r2SCAN+rVV10 gives ordered SnSe0.25S0.75 [Pm] (for T = 300 K) a cubic forces at classical thermal displacements percent of harmonic of 22, a four phonon percent of heat carrying phonons scattering of 11 and a tunnelling percent of conductivity of 5.